Simulation summary

tantalum monoarsenide (P6_3/mmc) was studied in DFT (r2SCAN), where its density equals 12.25 g/cm³, its energy relative to competing phases equals 38 meV per atom, its cohesive energy equals 6.01 eV atom⁻¹ and its electronic DOS g(E_F) equals 0.22 per eV per atom.
Within DFT (r2SCAN), Ba2TiSiP4 (Fddd) is found to have a density of 3.74 g/cm³, an energy relative to competing phases of 84 meV per atom and a cohesive energy of 4.38 eV atom⁻¹.
VWNi2 (I-4m2) was studied in DFT (r2SCAN), where its density equals 11.56 g/cm³, its energy relative to competing phases equals 226 meV per atom, its cohesive energy equals 5.44 eV atom⁻¹ and its electronic DOS g(E_F) equals 0.51 per eV per atom.
Fe2Ni2PdAs4 (Cm) was studied in r2SCAN+rVV10, where its density equals 7.83 g/cm³, its energy relative to competing phases equals 50 meV per atom, its cohesive energy equals 4.25 eV atom⁻¹ and its electronic DOS g(E_F) equals 0.43 per eV per atom.
Within r2SCAN+rVV10, YPtTiTe5 (P2_1/m) is found to have a density of 7.31 g/cm³, an energy relative to competing phases of 84 meV per atom, a cohesive energy of 4.38 eV atom⁻¹ and an electronic DOS g(E_F) of 0.24 per eV per atom.
Within DFT (r2SCAN), TbInSiO5 (P2_1/c) is found to have a density of 6.58 g/cm³ and an energy relative to competing phases of 21 meV per atom.
Sc2Au3P4 (P-1) was studied in r2SCAN+rVV10, where its density equals 7.13 g/cm³, its energy relative to competing phases equals 106 meV per atom, its cohesive energy equals 4.49 eV atom⁻¹ and its electronic DOS g(E_F) equals 0.08 per eV per atom.
CaNiScO4 (P-1) was studied in r2SCAN+U, where its density equals 4.32 g/cm³ and its energy relative to competing phases equals 45 meV per atom.
Sr3La2Sb4 (P2_12_12_1) was studied in DFT (r2SCAN), where its density equals 5.35 g/cm³, its energy relative to competing phases equals 34 meV per atom and its cohesive energy equals 3.97 eV atom⁻¹.
Li6Mn2ON2S (Pc) was studied in DFT (r2SCAN), where its density equals 2.76 g/cm³, its energy relative to competing phases equals 77 meV per atom and its cohesive energy equals 3.70 eV atom⁻¹.
Cr2GeO5 (Cc) was studied in r2SCAN+U, where its density equals 5.39 g/cm³ and its energy relative to competing phases equals 39 meV per atom.
Within DFT (r2SCAN), K3OsNb2O9 (Cmcm) is found to have a density of 5.68 g/cm³, an energy relative to competing phases of 2 meV per atom and a cohesive energy of 5.62 eV atom⁻¹.
Au4S (Pm) was studied in r2SCAN+rVV10, where its density equals 13.95 g/cm³, its energy relative to competing phases equals 122 meV per atom, its cohesive energy equals 3.58 eV atom⁻¹ and its electronic DOS g(E_F) equals 0.27 per eV per atom.
Within DFT (r2SCAN), BaCu (P63/mmc) is found to have a density of 4.65 g/cm³, a cohesive energy of 3.01 eV atom⁻¹ and an electronic DOS g(E_F) of 0.53 per eV per atom.
Within DFT (r2SCAN), Mn2Co3Ge (R-3m) is found to have a density of 7.73 g/cm³, an energy relative to competing phases of 91 meV per atom, a cohesive energy of 4.24 eV atom⁻¹ and an electronic DOS g(E_F) of 0.63 per eV per atom.
La2FeVO6 (P-1) was studied in r2SCAN+U, where its density equals 6.54 g/cm³ and its energy relative to competing phases equals 24 meV per atom.
Within DFT (r2SCAN), NiAs-type titanium(II) selenide is found to have a density of 5.83 g/cm³, an energy relative to competing phases of 34 meV per atom, a cohesive energy of 4.85 eV atom⁻¹ and an electronic DOS g(E_F) of 0.57 per eV per atom.
Within r2SCAN+rVV10, Cu6InP3 (Pmm2) is found to have a density of 6.41 g/cm³, an energy relative to competing phases of 66 meV per atom and an electronic DOS g(E_F) of 0.35 per eV per atom.
BaSnRuO5 (R-3m) was studied in DFT (r2SCAN), where its density equals 7.10 g/cm³, its energy relative to competing phases equals 62 meV per atom and its cohesive energy equals 5.15 eV atom⁻¹.
Co2NbMoS6 (P3m1) was studied in r2SCAN+rVV10, where its density equals 5.06 g/cm³, its energy relative to competing phases equals 51 meV per atom, its cohesive energy equals 4.98 eV atom⁻¹ and its electronic DOS g(E_F) equals 0.16 per eV per atom.
Within DFT (r2SCAN), MgInSi (P2_1/m) is found to have a density of 4.22 g/cm³, an energy relative to competing phases of 81 meV per atom, a cohesive energy of 2.95 eV atom⁻¹ and an electronic DOS g(E_F) of 0.26 per eV per atom.
GdNi2O4 (Fd-3m) was studied in DFT (r2SCAN), where its density equals 6.88 g/cm³, its energy relative to competing phases equals 197 meV per atom, its cohesive energy equals 5.42 eV atom⁻¹ and its electronic DOS g(E_F) equals 0.56 per eV per atom.
Within DFT (r2SCAN), Li5NbO4 (P2_1/m) (NM calculation) is found to have a density of 3.51 g/cm³ and a cohesive energy of 4.73 eV atom⁻¹.
Cu3VO5 (P2/m) was studied in r2SCAN+U, where its density equals 5.67 g/cm³, its energy relative to competing phases equals 56 meV per atom and its electronic DOS g(E_F) equals 0.04 per eV per atom.
Within r2SCAN+rVV10, MgMo2Se7 (P-3m1) is found to have a density of 5.67 g/cm³, an energy relative to competing phases of 308 meV per atom, a cohesive energy of 3.72 eV atom⁻¹ and an electronic DOS g(E_F) of 0.48 per eV per atom.
Within r2SCAN+U, Mg5VO6 (C2/m) is found to have a density of 3.93 g/cm³ and an energy relative to competing phases of 10 meV per atom.
Within DFT (r2SCAN), InNb2N3 (P-6m2) (no spin) is found to have a density of 7.38 g/cm³, a cohesive energy of 5.72 eV atom⁻¹ and an electronic DOS g(E_F) of 0.446 per eV per atom.
Within r2SCAN+rVV10, Au7P6 (Ibam) (NM calculation) is found to have a density of 10.42 g/cm³, a cohesive energy of 3.82 eV atom⁻¹ and an electronic DOS g(E_F) of 0.288 per eV per atom.
InAlO (Pm) was studied in DFT (r2SCAN), where its density equals 5.33 g/cm³, its energy relative to competing phases equals 77 meV per atom, its cohesive energy equals 4.71 eV atom⁻¹ and its electronic DOS g(E_F) equals 0.19 per eV per atom.
SrScO (P2/m) (NM calculation) was studied in DFT (r2SCAN), where its density equals 3.08 g/cm³, its cohesive energy equals 4.97 eV atom⁻¹ and its electronic DOS g(E_F) equals 0.688 per eV per atom.
Mg2MoSe3 (P1) was studied in r2SCAN+rVV10, where its density equals 5.14 g/cm³, its energy relative to competing phases equals 284 meV per atom and its cohesive energy equals 3.84 eV atom⁻¹.
GeSi2O2 (P1) was studied in DFT (r2SCAN), where its density equals 3.19 g/cm³, its energy relative to competing phases equals 61 meV per atom and its cohesive energy equals 5.53 eV atom⁻¹.